crystal & symmetry & system & method & remark & result \\
\hline
short-circuited thin-film capacitor of (001)-oriented P4mm PbTiO₃ contacted by the SrO planes of two SrRuO₃(001) electrodes & - & 17 cation planes thick, ending in TiO2, cubic perovskite SrRuO3 strained to fit the film, abrupt single-domain model, with Zr in place of all the outermost cations at its top interface, polarized toward the top interface & TASK on r2SCAN+rVV10 geometries & the same calculation in HSE06 missed its lab check; sensitive to spin; a band edge is near the Fermi level in r2SCAN+rVV10, so carriers may spill into the film & electron injection barrier at the electrode from which the polarization points away 2.07 eV; Φn (P pointing toward the interface) 0.39 eV; hole injection barrier at the electrode from which the polarization points away 0.41 eV; hole barrier height for polarization directed toward the interface 2.09 eV \\
wurtzite-structure AlN with 8.33% of its cation sites occupied by Lu & - & (0001)-oriented film at +3% biaxial strain, single Al₄₄Lu₄N₄₈ special quasirandom structure & r2SCAN & not checked against measurements & κ⊥ (static, perpendicular to c, fixed strain) 8.81; static dielectric constant parallel to c at constant strain, ε∥^S 10.83 \\
gaseous Ru(OAc)2 & - & - & ωB97M(2)//PBE0-D3(BJ) & - & broken-symmetry singlet–triplet energy difference, E(BS singlet) − E(triplet) 34.9 kJ mol⁻¹ \\
Hf1 O4 Zr1 & Pc & Hᵢ–Al(Zr) pair, polar orthorhombic, layer-by-layer Hf/Zr ordering on (001), defect charge 0 & r2SCAN & such values missed their lab check, which had only other elements & ΔEB(Zr 3d) w.r.t. perfect bulk (initial-state approx., 1 atom, 3.2 Å from defect center) 0.13 eV; ΔEB(Hf 4f) w.r.t. perfect bulk (initial-state approx., 1 atom, 3.3 Å from defect center) 0.18 eV; ΔEB(Zr 3d) w.r.t. perfect bulk (initial-state approx., 1 atom, 3.4 Å from defect center) -0.23 eV; ΔEB(Hf 4f) w.r.t. perfect bulk (initial-state approx., 1 atom, 3.4 Å from defect center) -0.23 eV; ΔEB(Hf 4f) w.r.t. perfect bulk (initial-state approx., 1 atom, 4.1 Å from defect center) -0.08 eV \\
isolated Ne⁰–Mn⁰ atom pair & - & zero of energy at infinitely separated atoms, lowest electronic state obtained & scalar-relativistic r2SCAN & not checked against measurements & pair potential V(r) at r = 0.4 Å 1022.1 eV; pair potential V(r) at r = 0.45 Å 715.8 eV; pair potential V(r) at r = 0.5 Å 511.3 eV; pair potential V(r) at r = 0.6 Å 279.3 eV; pair potential V(r) at r = 0.7 Å 167.3 eV; pair potential V(r) at r = 0.8 Å 107.8 eV \\
a-InGaZnO (In:Ga:Zn = 2:1:3) & - & O vacancy (charge +1; the missing O was bonded to 3 In and 1 Zn; nearest metals Zn at 1.9 Å, In at 2.1 Å, In at 2.6 Å, In at 2.6 Å and In at 3.2 Å) & LAK on r2SCAN geometries & not checked against measurements; a learned potential made the glass; it may ionize in a larger cell; this form is never the stable one in HSE06 & standard deviation σ of the entire In, Ga and H hyperfine pattern in ESR 126.1 mT; root-mean-square width of the entire electron spin resonance spectrum arising from indium, gallium and hydrogen hyperfine interactions (neglecting the nucleus that broadens it most) 8.9 mT; normalized participation ratio of the spin density (~160-atom cell) 0.057 \\
NaTl-type LiZn & Fd-3m & - & r2SCAN + Boltzmann transport with electron-phonon scattering & this method missed its lab check & ρph(295 K) 7.27 μΩ·cm; electron mean free path at 295 K, ρλ/ρph 11.7 nm \\
cubic Y₂O₃ & - & N(O), charge +2, spin 1/2, about C1 symmetry, nucleus: O with 4 Y at 2.17 to 2.35 Å, 4.65 Å from the atom with the most spin & HSE06 & - & isotropic ¹⁷O hyperfine constant A_iso -1.93 MHz; ¹⁷O anisotropic hfi parameter (A∥ − a)/2 -1.12 MHz; CQ(¹⁷O) -0.82 MHz; EFG asymmetry parameter η 0.62; ∫(ρ↑ − ρ↓) dV over the atom's Voronoi cell 0.006 electrons; p-projected spin magnetization within the atom's PAW sphere 0.005 electrons \\
gas-phase reaction AsH2(NHMe) → AsH + MeNH2 & - & - & transition-state theory on r2SCAN-D4//PBE0-D3(BJ) & not checked against measurements; the products need a change of spin & log10 k∞ (s⁻¹) at 200 °C -6.4; log10 k∞ (s⁻¹) at 300 °C -2.9; log10 k∞ (s⁻¹) at 400 °C -0.5 \\
hydroxylated anatase TiO2(001), with 4.7 terminal OH per nm² & - & surface Ti atom (bonded to 4 O, and to S of the adsorbate; 1.5 Å below the adsorbate-free surface's top heavy atom) beside the adsorbed product of the step OH* + EtSH → SEt* + H2O, coverage 0.78 per nm² & PBEsol ΔSCF on r2SCAN+rVV10 geometries & its lab check passed, but had no case like this; the real surface's full reconstruction is left out; its calibration, in a metal, may not carry over; the product may have lower forms; less sure for a transition metal in a compound & EB(Ti 2p3/2) (adsorbate-free surface E_vac = 0, calibrated to one experimental line) 462.41 eV \\
a-InGaZnO (In:Ga:Zn = 2:1:1) & - & Ga atom (bonded to 4 O at 1.84 to 1.89 Å), quenched sample no. 1, free of defects & LAK on r2SCAN geometries & such values missed their lab check; a learned potential made the glass & nuclear quadrupole coupling constant C_Q of ⁷¹Ga 21.0 MHz \\
Hf-substituted perovskite SrTiO₃ (1 Hf on Ti sites per 4 formula units) & - & epitaxial (111) film, misfit strain 0%, P1 symmetry, a ≤ b ≤ c in pseudocubic notation & PBEsol on r2SCAN+rVV10 geometries & this method missed its lab check; for one orientation of the dopants & high-frequency dielectric constant along a 5.60; optical dielectric constant along the b axis 5.61; c-axis electronic dielectric constant 5.50 \\